DFT results

HSE12 gives a neutral La interstitial (La_i) in triclinic LaFeAl11 (space group P-1) (supercell of 26 atoms) a DOS near E_F (about ±0.4 eV) of 0.372 states/eV per atom. BEEF-vdW gives the (0 0 1) monoclinic CoNi2Se4 surface (space group C2/m) (d_slab = 15.9 Å) a DOS near E_F (about ±0.2 eV) of 0.798 states/eV per atom. HSE06 hybrid DFT gives chalcopyrite AgAlSe2 a ΔE_f of -0.8 eV/atom. HSE06 hybrid DFT predicts that the (110) surface of Ti4MoIr5 (space group P4/mmm) (8.1 Å film) (remark: doubtful: it includes the strain energy of another functional's geometry) has a surface energy of 2.6 J/m². SevenNet-l3i5 (machine-learned potential) gives a neutral Ga antisite on the Ni site (GaNi) (site 2 of 3) in tetragonal La2Ni4GaSi3 (space group P-4m2) (pure-element reservoirs, 30-atom supercell) an E_f of 0.3 eV. r2SCAN meta-GGA gives the (001) surface of ScFe4P2 (space group P42/mnm) (3.5 Å film) a DOS near E_F (about ±0.2 eV) of 0.632 states/eV per atom, a spin polarisation in the vicinity of the Fermi level of -93.06 % and a max. atomic spin moment m_s of 2.804 μ_B. HISS predicts that the (1 0 0) tetragonal PdCu8 surface (space group I4/mmm) (d_slab = 3.8 Å) (remark: doubtful: the k-mesh, or the interpolation on it, may be too coarse) has an electron work function of 4.3 eV. DFT-LDA predicts that a neutral In vacancy (VIn) in tetragonal ordered In0.4Ga0.6Sb (space group I-4m2) (pure-element reservoirs, 30-atom supercell) (remark: doubtful: it includes the strain energy of another functional's geometry) has an E_f of 2.4 eV.